Computed values

We ran HSE06 on AlNOZn (space group Pmn21) and found that its calculated VBM–CBM gap is 3.6 eV.
When Heusler AlCu2Hf is calculated with BEEF-vdW, the mean atomic volume is 15 A^3/atom.
When the (112) surface of BeGeP2 (space group I-42d) is calculated with r2SCAN (remark: may be polar), the surface energy per unit area is 1.3 J m⁻².
We ran HSE06 on CuGaS4Zn2 (space group I-42m) and found that its calculated direct gap Eg^dir is 2.64 eV and its calculated fundamental gap including spin–orbit effects is 2.63 eV.